Computed values

Within rev-vdW-DF2, the band of the O-H stretch of OH bonded to Hf (the higher in wavenumber of 2 such; one mode per cell) at the reacting site after the step O-HfCl2(OH)* + H2O → O-HfCl(OH)2* + HCl (earlier: HfCl4 binds at O-H and loses Cl as HCl, then H2O replaces the grafted group's Cl with OH, releasing HCl) on α-cristobalite SiO₂(101) with a single-silanol density of 4.9 nm⁻² (in-plane cell area of 1.6 nm²) (remark: the product may have lower forms) is found to have a bond length averaged over the stretching bonds of 0.963 Å.